Task: estimate the HSE06 on r²SCAN geometries result for an O atom (bonded to 1 In, 2 Ga and 1 Zn; 3.98 Å from the defect) at interstitial H (charge -1; as a hydroxyl; nearest metals Ga at 2.3 Å, Ga at 2.8 Å, In at 3.3 Å, In at 3.3 Å and In at 3.6 Å) in melt-quenched amorphous InGaZnO4 (quench rate 270 K/ps) (remark: such values missed their lab check; a learned potential made the glass; metals trap two of the electrons, and in HSE06 such forms are almost never as stable as charge +1).
Answer: C_Q(¹⁷O) -1.85 MHz